PET-OMAD-S (machine-learned potential) run on B1 C2 Hf2 Zr1 (space group P3m1, no. 156) finished: bulk modulus K = 202 GPa
MACE-MPA-0 (machine-learned potential) run on Ba2AlTaO6 (space group P4/mmm) finished: bulk modulus K = 148 GPa
SevenNet-l3i5 (machine-learned potential) run on Cu1 Pt1 Zr2 (space group P4/mmm, no. 123) finished: bulk modulus K = 131 GPa
DFT (PBE) run on As1 Cd1 (space group Pbca, no. 61) finished: bulk modulus K = 49 GPa
MACE-MPA-0 (machine-learned potential) run on magnesium cobaltite (space group Fd-3m, no. 227), started as I41/amd finished: bulk modulus K = 150 GPa
PET-OMAD-S (machine-learned potential) run on Al6 C10 Hf3 Zr3 (space group P-3m1, no. 164) finished: bulk modulus K = 195 GPa
PET-MAD-S 1.6 (machine-learned potential) run on YSn3 (space group Pm-3m) finished: bulk modulus K = 56 GPa
PET-OMat-S (machine-learned potential) run on Mg5S3SeTe (space group R3m) finished: bulk modulus K = 47 GPa
MACE-MPA-0 (machine-learned potential) run on Ge1 Hf1 Si1 Zr1 (space group Pmma, no. 51) (remark: doubtful) finished: bulk modulus K = 130 GPa
PET-OMat-S (machine-learned potential) run on Ce1 Co1 Fe1 Ge2 (space group I-4m2, no. 119) finished: bulk modulus K = 113 GPa
MACE-MPA-0+D3(BJ) (machine-learned potential) run on Mo2 S7 Se1 W2 (space group P3m1, no. 156) finished: bulk modulus K = 70 GPa
DFT (LDA) run on In3GaSe3S (space group P3m1) finished: bulk modulus K = 31 GPa
DFT (PBE) run on rock-salt cuprous chloride finished: bulk modulus K = 58 GPa; vs expt.: CuCl (sphalerite, F-43m): bulk modulus = 39.3 GPa
PET-OMat-S (machine-learned potential) run on MoFeGa (space group I4mm) finished: bulk modulus K = 182 GPa
PET-OMAD-S (machine-learned potential) run on Cd1 Hg1 S2 Se2 Sn1 (space group C2, no. 5) finished: bulk modulus K = 26 GPa
PBE+D3(BJ) run on sulphur (space group Pmma, no. 51) finished: bulk modulus K = 39 GPa; vs expt.: S (orthorhombic, Fddd): bulk modulus = 7.7 GPa
SevenNet-l3i5 (machine-learned potential) run on Al1 Cu1 Ga1 (space group F-43m, no. 216) finished: bulk modulus K = 90 GPa
PET-OMat-S (machine-learned potential) run on C5 Cr1 Ta3 V1 (space group R3m, no. 160) finished: bulk modulus K = 275 GPa
DFT (PBEsol) run on O4 Ti1 W1 (space group Cmmm, no. 65) finished: bulk modulus K = 256 GPa
DFT (PBE) run on Ag2 Ba1 O2 (space group P-3m1, no. 164) finished: bulk modulus K = 68 GPa
PET-MAD-S 1.6 (machine-learned potential) run on Ge7S2Se5 (space group C2/m) finished: bulk modulus K = 40 GPa
SevenNet-l3i5+D3(BJ) (machine-learned potential) run on Sc2YAlO6 (space group P-6m2) finished: bulk modulus K = 165 GPa
SevenNet-0 (machine-learned potential) run on C1 Ti1 W1 (space group P3m1, no. 156) finished: bulk modulus K = 224 GPa
DFT (PBEsol) run on beta1-trinickel silicide finished: bulk modulus K = 239 GPa
PET-OMat-S (machine-learned potential) run on Cr1 Mn2 Ni3 P3 (space group Amm2, no. 38) finished: bulk modulus K = 142 GPa
MACE-MPA-0+D3(BJ) (machine-learned potential) run on Ba2 Bi1 O6 Ta1 (space group C2/m, no. 12) finished: bulk modulus K = 134 GPa
PET-OMAD-S (machine-learned potential) run on Al1 N3 Sc2 (space group I4/mmm, no. 139) finished: bulk modulus K = 208 GPa
DFT (PBEsol) run on Au1 Cu1 O2 Rb2 (space group C2/m, no. 12) finished: bulk modulus K = 21 GPa
PET-OMat-S (machine-learned potential) run on SrRuNO2 (space group P4/mmm) finished: bulk modulus K = 168 GPa
PET-OMAD-S (machine-learned potential) run on rutile germania finished: bulk modulus K = 228 GPa; vs expt.: bulk modulus = 250 GPa (rutile type)
MACE-MPA-0 (machine-learned potential) run on C1 N4 Ti5 (space group C2/m, no. 12) finished: bulk modulus K = 265 GPa
PET-OMat-S (machine-learned potential) run on Pd1 S2 Te2 Ti1 (space group P2/m, no. 10) finished: bulk modulus K = 33 GPa